SrCa3O4 (space group Pm-3m)
functional: PBEsol, with HSE06's band energies
relative contribution of acoustic phonons to the resistivity for conduction electrons, to the nearest 5 per cent: 0.00 %
momentum relaxation time τm of electrons: 17 fs
μe (best axis, full e–ph matrix elements): 51 cm²/(V s)
magnitude of the Seebeck coefficient at an electron concentration of 10¹⁸ cm⁻³ in that model: 470 uV/K
n-type density-of-states effective mass from HSE06 bands: 1.26 m_e
μ(m*_DOS/m0)^(3/2) for electrons: 73 cm²/(V s)